Computed values

formula; space group; case; theory; remark; substitution energy [eV]
Sn3GeO8; Pmmm; F substituting for O (site 1 of 4), 1 in 16; SevenNet-l3i5 (machine-learned potential); -; -0.32
LiBeAs; P4/nmm, #129; Se_{As}, 1 in 8; DFT (PBE); doubtful; 0.47
GST; Cm, #8; Pb_{Sb} (site 1 of 2), 1 in 8; DFT (PBE); doubtful; -0.23
InGaS2; R3m, #160; Cd_{Ga}, 1 in 7; PBE+D3; doubtful: it includes the strain energy of another functional's geometry; 0.65
Cs2GeCS; P-6m2, #187; Sb_{Ge}, 1 in 7; PBE+D3(BJ); doubtful: it includes the strain energy of another functional's geometry; -0.38
BiSb3SeTe5; R3m, #160; Cl_{Se}, 1 in 4; r²SCAN+D4; doubtful: it includes the strain energy of another functional's geometry; -0.22
Cd2MnS3; P3m1; Cl substituting for S (next to 3 Cd and 1 Mn), 1 in 12; DFT (r2SCAN); "not the ground state; doubtful: it includes the strain energy of another functional's geometry"; 0.96
TaMoCuAl5; P4/mmm, #123; Ga_{Al} (next to 6 Al, 2 Cu, 2 Mo and 2 Ta), 1 in 20; DFT (PBEsol); -; 0.13